Calculated properties

Task: estimate the r²SCAN result for Co4TaMg in F-43m, cubic.
Answer: average volume of magnesium atoms by Bader partitioning 5.1 Å^3, average volume of tantalum atoms by Bader partitioning 16.2 Å^3 and average volume of cobalt atoms by Bader partitioning 13.8 Å^3

Q: What does r²SCAN give for AlAg3Sr4 in Pmm2, orthorhombic?
A: The average volume of strontium atoms by Bader partitioning is 24.0 Å^3, the average volume of silver atoms by Bader partitioning is 41.0 Å^3 and the average volume of aluminum atoms by Bader partitioning is 38.9 Å^3.

Q: What does r2SCAN+rVV10 give for Tl2US4 in Pbam?
A: The average volume of thallium atoms by Bader partitioning is 30.3 Å^3, the average volume of uranium atoms by Bader partitioning is 17.8 Å^3 and the average volume of sulfur atoms by Bader partitioning is 28.0 Å^3.

Task: estimate the r2SCAN+rVV10 result for Li2TlPSe4 in I-42m.
Answer: average volume of lithium atoms by Bader partitioning 4.2 Å^3, average volume of thallium atoms by Bader partitioning 28.9 Å^3, average volume of phosphorus atoms by Bader partitioning 14.8 Å^3 and average volume of selenium atoms by Bader partitioning 35.4 Å^3

Task: estimate the r2SCAN+U result for K2CoSiO4 in Pca21.
Answer: average volume of potassium atoms by Bader partitioning 18.3 Å^3, average volume of cobalt atoms by Bader partitioning 11.4 Å^3, average volume of silicon atoms by Bader partitioning 2.8 Å^3 and average volume of oxygen atoms by Bader partitioning 16.2 Å^3

Task: estimate the r²SCAN result for Zn2NCl in Pna21, orthorhombic.
Answer: average volume of zinc atoms by Bader partitioning 13.0 Å^3, average volume of nitrogen atoms by Bader partitioning 14.3 Å^3 and average volume of chlorine atoms by Bader partitioning 27.0 Å^3

Task: estimate the r²SCAN result for Co9TbSi2 in I41/amd, tetragonal.
Answer: average volume of terbium atoms by Bader partitioning 15.4 Å^3, average volume of cobalt atoms by Bader partitioning 12.0 Å^3 and average volume of silicon atoms by Bader partitioning 11.5 Å^3

Task: estimate the r²SCAN result for SnIn2Rh2NiLa3 in Amm2, orthorhombic.
Answer: average volume of lanthanum atoms by Bader partitioning 22.0 Å^3, average volume of nickel atoms by Bader partitioning 17.6 Å^3, average volume of rhodium atoms by Bader partitioning 25.0 Å^3, average volume of indium atoms by Bader partitioning 23.3 Å^3 and average volume of tin atoms by Bader partitioning 24.5 Å^3